Calculated properties

Within DFT (r2SCAN), Ga₄AgMg₃ [Immm, #71] is found to have an EFG Vzz (Ag) of 9.01 ×10²¹ V/m², an electric field gradient asymmetry η at the silver nucleus of 0.54, an EFG Vzz (Ga) of 6.00 ×10²¹ V/m², an electric field gradient asymmetry η at the gallium nucleus of 0.82, a magnitude of CQ(Ga) of 24.8 MHz and a maximum gallium nuclear quadrupole resonance (NQR) frequency of 13.7 MHz. Within r²SCAN+U, Cr₄CoMgO₈ [I4̄m2, #119] is found to have an EFG Vzz (Mg) of 0.197 ×10²¹ V/m², an electric field gradient asymmetry η at the magnesium nucleus of 0.33, a magnitude of CQ(Mg) of 0.947 MHz, a maximum magnesium nuclear quadrupole resonance (NQR) frequency of 0.278 MHz, an EFG Vzz (Co) of 0.45 ×10²¹ V/m² and an electric field gradient asymmetry η at the cobalt nucleus of 0.19.